r2SCAN+U run on BaTi8O16 [C2/c] finished: elastic constant C11 = 160 GPa, elastic constant C12 = 74.6 GPa, elastic constant C13 = 137 GPa, elastic constant C22 = 293 GPa, elastic constant C23 = 101 GPa, elastic constant C33 = 191 GPa
r2SCAN meta-GGA run on HoPd3S4 [Pm-3n] finished: intraband plasma frequency = 2.48 eV, root mean square (RMS) electron velocity on the Fermi surface = 2.96 ×10⁵ m/s, ρλ = 27.9 ×10⁻¹⁶ Ω m²
r2SCAN+U+rVV10 shifted to the HSE06 gap run on RbNiIrCl6 [P312] finished: direct absorption onset at α = 1 μm⁻¹ = 3.68 eV, calculated onset–gap separation (E_onset − E_gap) = 0.08 eV, direct absorption onset at α = 10 μm⁻¹ = 4.00 eV, α at 589 nm (direct transitions only) = 0.00 per μm, ideal solar cell efficiency for a 0.5 μm thick absorber with direct absorption only = 0.6 %
r2SCAN+rVV10 run on diindium pentatelluride [C2/m] finished: electron effective mass at 13° from the normal to the bc plane = 0.20 m_e, b-axis electron effective mass = 0.45 m_e, effective mass of electrons at an angle of 13° to the crystallographic c axis = 0.74 m_e
r2SCAN meta-GGA run on Ca4RhGa3 [Pmm2] finished: bulk elastic modulus = 42 GPa
r2SCAN+U shifted to the HSE06 gap run on KMnHP3O10 [P-1] finished: zero-frequency electronic refractive index = 1.62, ε_inf = 2.62, refractive index n (λ = 589 nm) = 1.65, optical birefringence (λ → ∞) = 0.110, birefringence at 589 nm = 0.143, Abbe number = 20
r2SCAN+rVV10 shifted to the HSE06 gap run on PbSbSe2F [P4/nmm] finished: n⊥c (λ = 589 nm) = 2.30, nc(589 nm) = 3.17
r2SCAN+rVV10 shifted to the HSE06 gap run on Na2TiSnCl8 [P2/m] finished: zero-frequency electronic refractive index = 2.48, ε_inf = 6.14, optical birefringence (λ → ∞) = 1.323, birefringence at 589 nm = 1.789, direct absorption onset at α = 1 μm⁻¹ = 0.93 eV, calculated onset–gap separation (E_onset − E_gap) = 0.02 eV
r2SCAN+rVV10 run on C12H10BiBr3N2 [P-1] finished: ΔE_hull = 207 meV atom⁻¹, E_coh per atom = 4.84 eV/atom, mass density = 2.89 g/cm3, ΔEf with SOC = -0.098 eV/atom
r2SCAN+rVV10 run on Na2MnGe2Se6 [I4/mcm] finished: sodium electric field gradient (Vzz) = 0.94 ×10²¹ V/m², EFG asymmetry (Na) = 0.00, size of the Na NMR quadrupolar coupling CQ = 2.37 MHz, highest Na NQR frequency = 1.18 MHz, manganese electric field gradient (Vzz) = -2.01 ×10²¹ V/m², EFG asymmetry (Mn) = 0.00
r2SCAN meta-GGA run on TlAlIrO6 [P-31c] finished: Ir 5d orbital occupancy per atom = 6.1, VBM-referenced center of mass of the occupied Ir 5d partial DOS = -4.89 eV, O 2p orbital occupancy per atom = 4.9, VBM-referenced center of mass of the occupied O 2p partial DOS = -3.34 eV
r2SCAN meta-GGA run on Ca2Ga2Sn2O9 [Pbcn] finished: Sn 5p orbital occupancy per atom = 0.9, VBM-referenced center of mass of the occupied Sn 5p partial DOS = -3.35 eV, O 2p orbital occupancy per atom = 5.1, VBM-referenced center of mass of the occupied O 2p partial DOS = -1.82 eV
r2SCAN meta-GGA run on Sn2Ta2O7 [Fd-3m] finished: linear pressure coefficient of Eg = -18.1 meV/GPa, calculated hydrostatic deformation potential of the gap (dE_g/dlnV) = 3.01 eV, calculated volume deformation potential of the minimum direct band gap = 2.44 eV, bulk modulus of elasticity = 166 GPa
r2SCAN meta-GGA run on Mg2Pd9As [P4/mmm] finished: shortest Pd–As bond length = 2.76 Å, NN Pd–Pd separation = 2.76 Å, shortest Mg–Pd bond length = 2.77 Å
r2SCAN meta-GGA run on Ti3Nb4Mo2 [C2/m] finished: interband part of Im ε(ω) at a photon energy of 0.5 eV = 158, interband part of Im ε(ω) at a photon energy of 0.75 eV = 89, interband part of Im ε(ω) at a photon energy of 1 eV = 51, interband part of Im ε(ω) at a photon energy of 1.25 eV = 37, interband part of Im ε(ω) at a photon energy of 1.5 eV = 31, interband part of Im ε(ω) at a photon energy of 2 eV = 26
r2SCAN meta-GGA run on MoRhSi [Pnma] finished: bulk elastic modulus = 249 GPa